amorphous In-Zn oxide (In:Zn = 2:1), O atom (bonded to 4 In; 2.78 Å from the defect) at an O vacancy (charge 0; the missing O was bonded to 3 In and 1 Zn; nearest metals In at 1.6 Å, In at 2.1 Å, In at 2.4 Å, Zn at 2.7 Å and In at 3.7 Å) by LAK on r2SCAN geometries (remark: such values missed their lab check; a learned potential made the glass; it may ionize in a larger cell) => C_Q (e²qQ/h) of ¹⁷O 2.83 MHz
amorphous indium-gallium oxide (1:5 In:Ga), O atom (bonded to 3 Ga at 1.81 to 1.93 Å), sample 8, generated by quenching, no defect introduced by HSE06 on r2SCAN geometries (remark: such values missed their lab check; a learned potential made the glass) => C_Q (e²qQ/h) of ¹⁷O 5.83 MHz
amorphous indium-gallium oxide (1:2 In:Ga), O atom (bonded to 2 In and 1 Ga; to 3 In and 1 Ga without the defect; 2.24 Å from the defect) at an O vacancy (charge +2; the missing O was bonded to 1 In and 2 Ga; nearest metals Ga at 2.1 Å, In at 2.1 Å, Ga at 2.2 Å, Ga at 2.6 Å and Ga at 3.4 Å) by r²SCAN (remark: such values missed their lab check; a learned potential made the glass) => C_Q (e²qQ/h) of ¹⁷O 3.80 MHz, quadrupolar asymmetry parameter ηQ 0.64
amorphous In-Ga-Zn oxide (In:Ga:Zn = 3:1:1), O atom (bonded to 1 In and 2 Ga; 2.93 Å from the defect) at interstitial H (charge -1; as a hydroxyl; nearest metals In at 2.7 Å, In at 2.7 Å, In at 2.7 Å, In at 2.8 Å and Ga at 3.1 Å) by r²SCAN (remark: such values missed their lab check; a learned potential made the glass; metals trap two of the electrons, and in HSE06 such forms are almost never as stable as charge +1; includes a lasting rearrangement of the glass) => C_Q (e²qQ/h) of ¹⁷O 5.04 MHz, quadrupolar asymmetry parameter ηQ 0.69
amorphous gallium-zinc oxide (1:5 Ga:Zn), O atom (bonded to 4 Zn; to 5 Zn without the defect; 3.94 Å from the defect) at interstitial H (charge -1; as a hydroxyl; nearest metals Zn at 2.4 Å, Zn at 2.5 Å, Zn at 2.5 Å, Zn at 2.8 Å and Zn at 3.1 Å) by HSE06 on r2SCAN geometries (remark: such values missed their lab check; a learned potential made the glass; it may ionize in a larger cell; metals trap two of the electrons, and in HSE06 such forms are almost never as stable as charge +1; the sign means little, as η is near 1) => C_Q (e²qQ/h) of ¹⁷O 3.56 MHz
amorphous gallium-zinc oxide (2:1 Ga:Zn), O atom (bonded to 2 Ga and 1 Zn; to 2 Ga without the defect; 3.32 Å from the defect) at an O vacancy holding one H (charge +1; as H on metal; the missing O was bonded to 2 Ga and 1 Zn; nearest metals Ga at 2.1 Å, Zn at 2.4 Å, Ga at 2.5 Å, Ga at 2.6 Å and Zn at 3.2 Å) by r²SCAN (remark: such values missed their lab check; a learned potential made the glass) => C_Q (e²qQ/h) of ¹⁷O 5.25 MHz, quadrupolar asymmetry parameter ηQ 0.33
amorphous indium-zinc oxide (1:2 In:Zn), O atom (bonded to 2 In and 2 Zn; 2.87 Å from the defect) at an O vacancy with two H 4.1 and 4.2 Å away (charge 0; as two H on metals; the missing O was bonded to 4 In; the metals nearest to the vacant site are In at 2.3 Å, In at 2.6 Å, In at 2.6 Å, In at 2.8 Å and Zn at 3.0 Å) by r²SCAN (remark: such values missed their lab check; a learned potential made the glass; the sign means little, as η is near 1) => C_Q (e²qQ/h) of ¹⁷O -2.61 MHz, quadrupolar asymmetry parameter ηQ 0.98
non-crystalline In–Ga–Zn oxide with [In]:[Ga]:[Zn] = 3:2:1, O atom (bonded to 1 In and 2 Ga; to 2 In and 2 Ga without the defect; 2.42 Å from the defect) at an O vacancy holding two H (charge 0; as two H on metals; the missing O was bonded to 3 In and 1 Ga; nearest metals In at 2.1 Å, Ga at 2.2 Å, In at 2.4 Å, In at 2.4 Å and Ga at 3.7 Å) by HSE06 on r2SCAN geometries (remark: such values missed their lab check; a learned potential made the glass; the sign means little, as η is near 1) => C_Q (e²qQ/h) of ¹⁷O -3.56 MHz
amorphous indium-zinc oxide (1:3 In:Zn), O atom (bonded to 2 In and 2 Zn; to 1 In and 2 Zn without the defect; 3.82 Å from the defect) at an O vacancy holding one H (charge -1; as H on metal; the missing O was bonded to 3 In and 1 Zn; nearest metals Zn at 1.8 Å, In at 1.9 Å, Zn at 2.0 Å, In at 2.8 Å and In at 3.7 Å) by r²SCAN (remark: such values missed their lab check; a learned potential made the glass; it may ionize in a larger cell; metals trap two of the electrons, and in HSE06 such forms are almost never as stable as charge +1; includes a lasting rearrangement of the glass) => C_Q (e²qQ/h) of ¹⁷O 1.73 MHz, quadrupolar asymmetry parameter ηQ 0.49
amorphous Ga2O3, O atom (bonded to 3 Ga; 2.83 Å from the defect) at an O vacancy (charge +2; the missing O was bonded to 3 Ga; nearest metals Ga at 2.2 Å, Ga at 2.5 Å, Ga at 2.5 Å, Ga at 3.0 Å and Ga at 3.6 Å) by HSE06 on r2SCAN geometries (remark: such values missed their lab check; a learned potential made the glass) => C_Q (e²qQ/h) of ¹⁷O 5.10 MHz
amorphous phase of InGaZnO4 (270 K/ps quench), O atom (bonded to 1 Ga and 2 Zn; 3.00 Å from the defect) at an O vacancy with one H 2.1 Å away (charge -1; as H on metal; the missing O was bonded to 1 Ga and 3 Zn; the metals nearest to the vacant site are Ga at 1.7 Å, Zn at 1.8 Å, Zn at 2.0 Å, Zn at 2.6 Å and Zn at 2.7 Å) by HSE06 on r2SCAN geometries (remark: such values missed their lab check; a learned potential made the glass; it may ionize in a larger cell; metals trap two of the electrons, and in HSE06 such forms are almost never as stable as charge +1; includes a lasting rearrangement of the glass) => C_Q (e²qQ/h) of ¹⁷O -4.57 MHz
amorphous Ga-Zn oxide (Ga:Zn = 5:1), O atom (bonded to 4 Ga at 1.88 to 2.14 Å), defect-free, quenched sample 7 by r²SCAN (remark: such values missed their lab check; a learned potential made the glass) => C_Q (e²qQ/h) of ¹⁷O -1.82 MHz, quadrupolar asymmetry parameter ηQ 0.79
non-crystalline In–Ga–Zn oxide with [In]:[Ga]:[Zn] = 2:3:1, O atom (bonded to 1 In and 2 Ga; 4.00 Å from the defect) at interstitial H (charge +1; as a hydroxyl; nearest metals Ga at 2.4 Å, Ga at 2.5 Å, Ga at 3.2 Å, Ga at 3.2 Å and In at 3.5 Å) by r²SCAN (remark: such values missed their lab check; a learned potential made the glass; includes a lasting rearrangement of the glass) => C_Q (e²qQ/h) of ¹⁷O 3.39 MHz, quadrupolar asymmetry parameter ηQ 0.45
non-crystalline In–Ga–Zn oxide with [In]:[Ga]:[Zn] = 1:3:6, O atom (bonded to 2 Ga and 2 Zn at 1.86 to 2.16 Å), sample 5, generated by quenching, no defect introduced by HSE06 on r2SCAN geometries (remark: such values missed their lab check; a learned potential made the glass) => C_Q (e²qQ/h) of ¹⁷O 4.46 MHz
amorphous gallium-zinc oxide (1:1 Ga:Zn), O atom (bonded to 1 Ga and 2 Zn; 3.74 Å from the defect) at interstitial H (charge -1; as H on metal; nearest metals Ga at 1.5 Å, Zn at 2.1 Å, Ga at 2.7 Å, Zn at 2.9 Å and Ga at 3.1 Å) by r²SCAN (remark: such values missed their lab check; a learned potential made the glass; usually not the lowest form at this charge; includes a lasting rearrangement of the glass) => C_Q (e²qQ/h) of ¹⁷O 5.02 MHz, quadrupolar asymmetry parameter ηQ 0.16
amorphous indium-gallium oxide (2:1 In:Ga), O atom (bonded to 3 In and 1 Ga; 3.51 Å from the defect) at interstitial H (charge -1; as H on metal; nearest metals Ga at 1.6 Å, In at 2.3 Å, In at 2.9 Å, In at 3.5 Å and In at 3.6 Å) by HSE06 on r2SCAN geometries (remark: such values missed their lab check; a learned potential made the glass; usually not the lowest form at this charge; includes a lasting rearrangement of the glass; the sign means little, as η is near 1) => C_Q (e²qQ/h) of ¹⁷O -2.73 MHz
amorphous indium-zinc oxide (5:1 In:Zn), O atom (bonded to 4 In at 2.08 to 2.27 Å), sample 4, generated by quenching, no defect introduced by r²SCAN (remark: such values missed their lab check; a learned potential made the glass) => C_Q (e²qQ/h) of ¹⁷O -1.98 MHz, quadrupolar asymmetry parameter ηQ 0.65
amorphous gallium-zinc oxide (1:2 Ga:Zn), O atom (bonded to 1 Ga and 2 Zn; 3.46 Å from the defect) at an O vacancy holding one H (charge +1; as H on metal; the missing O was bonded to 4 Zn; nearest metals Zn at 1.7 Å, Zn at 2.0 Å, Zn at 2.2 Å, Zn at 2.7 Å and Zn at 3.2 Å) by r²SCAN (remark: such values missed their lab check; a learned potential made the glass) => C_Q (e²qQ/h) of ¹⁷O 5.47 MHz, quadrupolar asymmetry parameter ηQ 0.40
amorphous In-Ga-Zn oxide (In:Ga:Zn = 1:2:1), O atom (bonded to 2 Ga and 1 Zn; 3.73 Å from the defect) at interstitial H (charge -1; as a hydroxyl; nearest metals Ga at 2.4 Å, Ga at 2.4 Å, In at 2.8 Å, Ga at 2.9 Å and Ga at 3.0 Å) by LAK on r2SCAN geometries (remark: such values missed their lab check; a learned potential made the glass; it may ionize in a larger cell; metals trap two of the electrons, and in HSE06 such forms are almost never as stable as charge +1; includes a lasting rearrangement of the glass) => C_Q (e²qQ/h) of ¹⁷O 4.83 MHz
amorphous indium-gallium oxide (3:1 In:Ga), O atom (bonded to 4 In; 2.87 Å from the defect) at interstitial H (charge +1; as a hydroxyl; nearest metals In at 2.6 Å, In at 2.6 Å, In at 2.6 Å, In at 2.8 Å and In at 3.2 Å) by HSE06 on r2SCAN geometries (remark: such values missed their lab check; a learned potential made the glass; includes a lasting rearrangement of the glass) => C_Q (e²qQ/h) of ¹⁷O -2.97 MHz
amorphous In2O3, O atom (bonded to 3 In; 3.19 Å from the defect) at an O vacancy holding two H (charge +2; as one H on metal and a hydroxyl; the missing O was bonded to 4 In; nearest metals In at 2.1 Å, In at 2.1 Å, In at 2.4 Å, In at 2.6 Å and In at 3.5 Å) by HSE06 on r2SCAN geometries (remark: such values missed their lab check; a learned potential made the glass) => C_Q (e²qQ/h) of ¹⁷O 6.33 MHz
non-crystalline In–Ga–Zn oxide with [In]:[Ga]:[Zn] = 1:4:1, O atom (bonded to 1 In, 1 Ga and 1 Zn at 1.81 to 2.08 Å), sample 4, generated by quenching, no defect introduced by HSE06 on r2SCAN geometries (remark: such values missed their lab check; a learned potential made the glass) => C_Q (e²qQ/h) of ¹⁷O 5.35 MHz
non-crystalline In–Ga–Zn oxide with [In]:[Ga]:[Zn] = 2:1:3, O atom (bonded to 3 In and 1 Zn; 2.72 Å from the defect) at an O vacancy (charge +2; the missing O was bonded to 2 In and 2 Zn; nearest metals In at 2.3 Å, In at 2.6 Å, Zn at 2.7 Å, Zn at 3.0 Å and Zn at 3.1 Å) by LAK on r2SCAN geometries (remark: such values missed their lab check; a learned potential made the glass) => C_Q (e²qQ/h) of ¹⁷O 2.20 MHz